Simulation summary

Calculations on BiSn6Au3Sb2 (space group C2/m) (+1.5% [001] uniaxial strain) with DFT-PBEsol yield a wavenumber of the lowest-lying optical phonon at the Brillouin zone centre (negative if imaginary) of 32.53 cm^-1.
With HSE06+D3(BJ), we obtain for C5H3ClN2O2 (space group P1) (2 GPa) a wavenumber of the lowest-lying optical phonon at the Brillouin zone centre (negative if imaginary) of 69.93 cm^-1.
Calculations on NiCaBa (space group P21/m) (under uniaxial strain of +2% in the [100] direction, other dimensions fixed) with SevenNet-0 (machine-learned potential) (remark: doubtful: it relaxed to a cell whose proportions differ from the given one's by over 8%) yield a wavenumber of the lowest-lying optical phonon at the Brillouin zone centre (negative if imaginary) of -80.96 cm^-1.
With DFT-PBEsol, we obtain for Hf2CSn MAX phase (+6.75% [1-100]/[0001] shear strain) a wavenumber of the lowest-lying optical phonon at the Brillouin zone centre (negative if imaginary) of 40.73 cm^-1.
With DFT-PBEsol, we obtain for VW2S4 (space group C2/m) a wavenumber of the lowest-lying optical phonon at the Brillouin zone centre (negative if imaginary) of 137.6 cm^-1.
With PET-OMat-S (machine-learned potential), we obtain for hexagonal InNi3 ((11-20) plane strained biaxially by +3%) a wavenumber of the lowest-lying optical phonon at the Brillouin zone centre (negative if imaginary) of 77.18 cm^-1.
Calculations on TiCoZn (space group Cmcm) (on the lattice of ZrCoZn) with DFT-HSE06 yield a wavenumber of the lowest-lying optical phonon at the Brillouin zone centre (negative if imaginary) of 57.70 cm^-1.
Calculations on Zn2BeSeTe2 (space group P63mc) with MACE-MPA-0 (machine-learned potential) yield a wavenumber of the lowest-lying optical phonon at the Brillouin zone centre (negative if imaginary) of 26.76 cm^-1.
Calculations on CuNiTi (space group I4mm) with MACE-MPA-0 (machine-learned potential) yield a wavenumber of the lowest-lying optical phonon at the Brillouin zone centre (negative if imaginary) of 167.2 cm^-1.
Calculations on Cu2SnBr6 (space group R-3) with HSE06+D3 yield a wavenumber of the lowest-lying optical phonon at the Brillouin zone centre (negative if imaginary) of 42.84 cm^-1.
With PET-OMat-S (machine-learned potential), we obtain for NiZr2As4 (space group P-4m2) a wavenumber of the lowest-lying optical phonon at the Brillouin zone centre (negative if imaginary) of 88.27 cm^-1.
Calculations on MoWSiGe3 (space group Cm) (under uniaxial strain of +1% in the [100] direction, other dimensions fixed) with DFT-PBEsol yield a wavenumber of the lowest-lying optical phonon at the Brillouin zone centre (negative if imaginary) of 122.7 cm^-1.
Calculations on Ti3GaC (space group Cmcm) with DFT-PBEsol yield a wavenumber of the lowest-lying optical phonon at the Brillouin zone centre (negative if imaginary) of 137.2 cm^-1.
Calculations on W4Ti3 (space group R3m) with MACE-MPA-0 (machine-learned potential) yield a wavenumber of the lowest-lying optical phonon at the Brillouin zone centre (negative if imaginary) of 109.1 cm^-1.
Calculations on Sr3CuAg2As3 (space group R32) (at 4 GPa) with DFT-r2SCAN yield a wavenumber of the lowest-lying optical phonon at the Brillouin zone centre (negative if imaginary) of 70.96 cm^-1.
Calculations on Al3InAs2SbP (space group Pm) (same cell size and shape as InGa3As2SbP) with DFT-r2SCAN yield a wavenumber of the lowest-lying optical phonon at the Brillouin zone centre (negative if imaginary) of 48.98 cm^-1.
With SevenNet-0 (machine-learned potential), we obtain for BiScBa2O6 (space group R-3) ((0001)-plane biaxial strain: +2%, cell clamped out of plane) a wavenumber of the lowest-lying optical phonon at the Brillouin zone centre (negative if imaginary) of 38.61 cm^-1.
With PET-OMat-S (machine-learned potential), we obtain for ordered Mg0.5Zn0.5S (space group I-42d) (+1% [110] uniaxial strain) a wavenumber of the lowest-lying optical phonon at the Brillouin zone centre (negative if imaginary) of 98.12 cm^-1.
With DFT-PBEsol, we obtain for YScIn2N4 (space group P2/m) a wavenumber of the lowest-lying optical phonon at the Brillouin zone centre (negative if imaginary) of 105.6 cm^-1, a ⟨ε_∞⟩ of 9.049 and an isotropically averaged refractive index n(λ → ∞) of 3.008.
Calculations on ordered Cd0.5Zn0.5Te (space group Pmm2) ((001)-plane biaxial strain: +2%, cell clamped out of plane) with DFT-r2SCAN yield a wavenumber of the lowest-lying optical phonon at the Brillouin zone centre (negative if imaginary) of 29.54 cm^-1.
With DFT-r2SCAN, we obtain for Sn2ZnHgSb4 (space group I-4) a wavenumber of the lowest-lying optical phonon at the Brillouin zone centre (negative if imaginary) of 33.33 cm^-1.
With DFT-r2SCAN, we obtain for PbAgCsF6 (space group P312) a wavenumber of the lowest-lying optical phonon at the Brillouin zone centre (negative if imaginary) of 26.00 cm^-1, a ⟨ε_∞⟩ of 2.162 and an isotropically averaged refractive index n(λ → ∞) of 1.470.
With DFT-PBEsol, we obtain for Al2Cu2SeSTe2 (space group C2) (+3% [010] uniaxial strain) a wavenumber of the lowest-lying optical phonon at the Brillouin zone centre (negative if imaginary) of 55.35 cm^-1.
With rVV10, we obtain for Sn3HfS3Se5 (space group P3m1) (+1.5% [11-20] uniaxial strain) a wavenumber of the lowest-lying optical phonon at the Brillouin zone centre (negative if imaginary) of 14.50 cm^-1.
With MACE-MPA-0+D3(BJ) (machine-learned potential), we obtain for CuNCO (space group Cmcm) a wavenumber of the lowest-lying optical phonon at the Brillouin zone centre (negative if imaginary) of -126.1 cm^-1.
With PET-MAD-S 1.6 (machine-learned potential), we obtain for In2Si2O7 (space group C2/m) (-2% uniaxial strain along [001]) a wavenumber of the lowest-lying optical phonon at the Brillouin zone centre (negative if imaginary) of 105.4 cm^-1.
With PET-OMAD-S (machine-learned potential), we obtain for CdInPS (space group R3m) a wavenumber of the lowest-lying optical phonon at the Brillouin zone centre (negative if imaginary) of 46.68 cm^-1.
Experiment gives unstrained MgAl2O4 (Fd-3m) an electronic permittivity of 3 (from n squared). Experiment gives unstrained MgAl2O4 (spinel, Fd-3m) a refractive index of 1.72 (visible light). With DFT-r2SCAN, we obtain for magnesium aluminate (space group Cmcm) (under uniaxial strain of +2.25% in the [100] direction, other dimensions fixed) a wavenumber of the lowest-lying optical phonon at the Brillouin zone centre (negative if imaginary) of 107.3 cm^-1, a ⟨ε_∞⟩ of 3.112 and an isotropically averaged refractive index n(λ → ∞) of 1.764.
With PET-MAD-S 1.6 (machine-learned potential), we obtain for GaIn5As3PSb2 (space group P1) ((010) plane strained biaxially by +2.4%) a wavenumber of the lowest-lying optical phonon at the Brillouin zone centre (negative if imaginary) of 46.48 cm^-1.
Calculations on SnS2 (space group R-3m) (+4.5% uniaxial strain along [1-100]) with rVV10 yield a wavenumber of the lowest-lying optical phonon at the Brillouin zone centre (negative if imaginary) of 25.32 cm^-1.
With DFT-PBEsol, we obtain for BaSi6N8O (space group Imm2) a wavenumber of the lowest-lying optical phonon at the Brillouin zone centre (negative if imaginary) of 58.77 cm^-1, a ⟨ε_∞⟩ of 4.293 and an isotropically averaged refractive index n(λ → ∞) of 2.072.
With DFT-HSE06, we obtain for LaPtGe2Sn (space group I4mm) a wavenumber of the lowest-lying optical phonon at the Brillouin zone centre (negative if imaginary) of 61.19 cm^-1.